Computed values

Task: estimate the DFT-LDA result for cubic perovskite cesium magnesium fluoride (fixed RbMgF3 cell).
Answer: electron effective mass 0.42 electron masses

Task: estimate the DFT (PBEsol) result for tetragonal LaSi2TaO8 in I-4m2 (remark: doubtful).
Answer: electron effective mass 2.13 electron masses